aqueous acid attack by H3O⁺ on cluster-modeled low-k organosilicate (Si(OSiH3)2(OH)-CH3) with hydrolytic Si-C bond rupture, 1 M etchant, +3 explicit H2O, dissociative route
functional: LC-ωPBE-D3(BJ)/SMD//B3LYP-D4
remark: this method missed its lab check; no saddle was found, so a constrained structure stands in for it; in ωB97M-V/SMD it lies below a neighboring minimum, so is no barrier from that side; probably too high, as the hydronium must stay beside the bond
Gibbs energy of the third transition state relative to the separated reactants (Si-O forms, Si-C breaks and H transfer, 25 °C): 189.7 kJ/mol

the aqueous cleavage of the Si-N bond of Si(NH2)2(OH)-NHSiH3 (a cluster model of silicon nitride) by HF with H3PO4, 3 further explicit waters, etchant at 1 mol/L, its parts already together, associative path
functional: ωB97M-V/SMD//B3LYP-D4
remark: this method missed its lab check; in ωB97M-V/SMD it lies below a neighboring minimum, so is no barrier from that side
Gibbs energy ΔG of transition state 3 (involving 2 hydrogen transfers) at 25 °C referenced to the reactants at infinite separation: -72.9 kJ mol⁻¹